Computed values

formula, symmetry, system, method, computed bandgap [eV]
Pd5Pb7, I4mm, on the lattice of Pd5Sn7, SG4, 0.00